DFT results

1. WNbS2Se2 in P3m1, trigonal, point defect V_Se^× (site 4 of 4), 48-atom cell, from the pure elements: LDA (remark: doubtful: it includes the strain energy of another functional's geometry) formation energy 2.29 eV
2. Au4PtPdCa in I-4m2, tetragonal: PBEsol+DMFT largest lasting moment of a d shell in the paramagnet 0.021 μB, largest instantaneous moment of a d shell 0.647 μB, mass enhancement of the quasiparticles 1.012
3. CuZr6Te2 in P31m, trigonal, point defect Se_Te, 1 in 12: PBEsol substitution energy -0.50 eV
4. ZnGeS3 in R-3, rhombohedral: r2SCAN+D3(BJ) volume 18.9 Å³ per atom
5. AlNiLaMg (110) surface in Cmc2_1, orthorhombic, 11.9 Å film: SevenNet-l3i5 (machine-learned potential) surface energy 0.86 J/m²
6. AlAgMg2Se4 (100) surface in I-42m, tetragonal, 8.9 Å film: r²SCAN surface energy 0.78 J/m²
7. ZnCsBr3 (001) surface in C2/m, monoclinic, 11.6 Å film: LDA surface energy 0.14 J/m²
8. YGeS (101) surface in P4/nmm, tetragonal, 13.7 Å film: LDA density of states within about 0.2 eV of the Fermi level 0.184 states/eV per atom